Calculated properties

orthorhombic Pt₂YCa (Amm2) by r2SCAN => room-temperature resistivity 13.5 uOhm cm
tetragonal Mg₃MnSe₄ (P4̄2m) by PBEsol => second-order elastic constant C44 20.75 GPa, highest phonon frequency at q = 0 for the cell used in the calculation 323.3 cm-1, largest local magnetic moment (spin contribution) 4.241 μB, VRH Poisson's ratio 0.368, longitudinal sound velocity v_l (polycrystalline) 4.365 km s⁻¹, polycrystalline transverse sound velocity 1.997 km s⁻¹